First-principles data

a-InGaZnO$_4$, O atom (bonded to 1 In and 2 Zn; 3.10 Å from the defect) at interstitial H (charge +1; as a hydroxyl; nearest metals Zn at 2.4 Å, Zn at 2.5 Å, Zn at 2.5 Å, In at 2.7 Å and Ga at 2.9 Å); r2SCAN (remark: such values missed their lab check; a learned potential made the glass); quadrupole coupling C_Q of ¹⁷O 5.00 MHz; field-gradient asymmetry η 0.60
NH$_2$/NH-terminated β-Si$_3$N$_4$(0001) with 6.0 NH$_2$ nm⁻² and 6.0 NH nm⁻², Sn atom (bonded to 4 Cl, and to N of the surface) of intact adsorbed SnCl4, 0.67 nm⁻² coverage; HSE06 ΔSCF on r2SCAN+rVV10 geometries (remark: not checked against measurements; less sure, as electrons probably drifted into a level that the hole pulls down); core-level Sn 3d5/2 binding-energy shift (relative to Sn bonded to 4 Cl in gaseous SnCl4) -3.12 eV
monoclinic hafnium oxide (P2$_1$/c, #14), Ta interstitial defect (Ta$_{i}$), charge 0, spin 1/2, about C1 symmetry, nucleus: Hf with 7 O at 2.02 to 2.23 Å, 3.35 Å from the atom with the most spin; PBEsol on HSE06 geometries; net spin on the atom (in its Voronoi cell) 0.002 electrons
an antiparallel bilayer of GaSe-type AlTe on InSe midway between AbbA BaaB and AbbA CbbC stacking, sites lettered from the bottom, anions in capitals, strained to a common lattice; r2SCAN+rVV10 (remark: not checked against measurements); energy relative to AbbA BaaB stacking 17.34 meV per unit cell; interlayer spacing between the facing atomic planes 3.493 Å; electrostatic potential step (vacuum above minus below) 100.7 mV
B-tantalum pentoxide, Ag interstitial defect (Ag$_{i}$), growth conditions chosen to minimise the dopant's formation energy, Ag chemical potential 0 eV referenced to the element; r2SCAN with HSE06 band edges + a hydrogenic model with r2SCAN's band mass (remark: a lower state may be missing; not checked against measurements); formation energy with Fermi level at valence band top (charge 0) 3.94 eV
gaseous BMe(NH2), name: amido(methyl)boron; ωB97X-D3(BJ); zero-point energy 1.792 eV; lowest harmonic wavenumber 106 cm-1; highest harmonic wavenumber 3688 cm-1
NO adsorbed on Al/Rh-terminated RhAl(110); detailed balance with unit sticking on optB88-vdW//rev-vdW-DF2 (remark: the same calculation in rev-vdW-DF2 missed its lab check on binding energies); log10 of the desorption rate constant in s⁻¹ (200 °C) -0.6; log10 of the desorption rate constant in s⁻¹ (300 °C) 2.3; log10 of the desorption rate constant in s⁻¹ (400 °C) 4.3
third transition state in the aqueous cleavage of the In-O bond of [In(OH)3-OSi(OH)3]⁻ (a cluster model of a silicate of In) by F⁻, 3 further explicit waters, etchant at 1 mol/L, a path on which the metal first binds the new group; at this point: In-O breaks; ωB97M-V/SMD//B3LYP-D4 (remark: continuum solvation is poor at so high a charge); In-O Wiberg bond order (bond to the leaving group) 0.07; intrinsic atomic orbital charge on the central In 1.53 e; intrinsic atomic orbital charge on the leaving O -0.93 e